First-principles data

We ran r2SCAN ΔSCF on r2SCAN+rVV10 geometries on a surface Mo atom (bonded to 10 Mo, and to N, C and Co of the adsorbate; 0.2 Å above the adsorbate-free surface's top heavy atom; one of 2 alike) beside intact adsorbed Co(CO)3(NO) on clean Mo(110) surface (adsorbed at a surface density of 0.89 × 10¹⁴ per cm²) (remark: its lab check passed, but had no case like this) and found that its BE(Mo 3d5/2) relative to the Fermi edge with single-line experimental calibration is 228.00 eV, its Mo 3d5/2 binding energy shift relative to the substrate peak is 0.10 eV, its initial-state Mo 3d5/2 chemical shift referenced to the substrate signal is 0.25 eV and its core-hole screening contribution to the Mo 3d5/2 BE shift relative to the substrate signal is -0.15 eV.